Computed values

We ran rev-vdW-DF2 on the reaction AlF* + H* → Al* + HF* on Al/Ru-terminated RuAl(110) and found that its aluminum-fluorine distance in the activated complex (bond being broken) is 2.85 angstrom, its transition-state F–H distance for the bond being formed is 0.97 angstrom, its TS imaginary mode frequency with a frozen slab (absolute value) is 26 cm⁻¹, its q_Bader(ads) at the TS is 0.92 e and its ΔZPE‡ (forward) is 0.05 eV.
We ran rev-vdW-DF2 on the reaction AlF3* → AlF2* + F* on Al-terminated Ni2Al3(10-11) and found that its aluminum-fluorine distance in the activated complex (bond being broken) is 3.37 angstrom, its TS imaginary mode frequency with a frozen slab (absolute value) is 26 cm⁻¹, its q_Bader(ads) at the TS is -1.70 e and its ΔZPE‡ (forward) is -0.02 eV.